First-principles data

- zinc-blende aluminium arsenide [F-43m, No. 216], substitutional ruthenium impurity at the aluminum site: r2SCAN with HSE06 band edges highest stable charge 1 e, lowest stable charge -1 e
- diamond-cubic Ge [Fd-3m], Hf on Ge's site, neutral, Hf relaxed off the site, like an interstitial beside a vacancy, 1e20 defects/cm³: r2SCAN + T-matrix and Boltzmann transport (remark: this method missed its lab check; rough, as its electronic state depends on the k-points) mean phonon-defect scattering rate from the mass change alone (0.5 THz) 0.025 ns⁻¹, mean phonon-defect scattering rate from the mass change alone (1 THz) 0.56 ns⁻¹, mean phonon-defect scattering rate from the mass change alone (1.5 THz) 7.1 ns⁻¹, mean phonon-defect scattering rate from the mass change alone (2 THz) 54 ns⁻¹, mean phonon-defect scattering rate from the mass change alone (3 THz) 21 ns⁻¹, mean phonon-defect scattering rate from the mass change alone (4 THz) 8.2 ns⁻¹
- monoclinic zirconium(IV) oxide, helium interstitial, at the lowest point of the migration energy curve: DFT-PBEsol (remark: not checked against measurements) lowest principal value of the elastic dipole (positive if it expands the crystal) (charge 0) 2.2 eV, middle principal value of the elastic dipole (positive if it expands the crystal) (charge 0) 3.1 eV, highest principal value of the elastic dipole (positive if it expands the crystal) (charge 0) 4.5 eV
- V_O near the interfaces of a Hf0.5Zr0.5O2/SiO2 bilayer on Si(001), 3.7 Å into the amorphous Hf0.5Zr0.5O2 from interface 3, the second interface of SiO2 with Hf0.5Zr0.5O2, at a site bonded to 2 Hf + 1 Zr, Fermi level at the VBM of Si, against O2 molecules: hybrid DFT (HSE06) (remark: one site in one model; not converged with the cell's size; not checked against measurements) formation energy (charge +1) 5.68 eV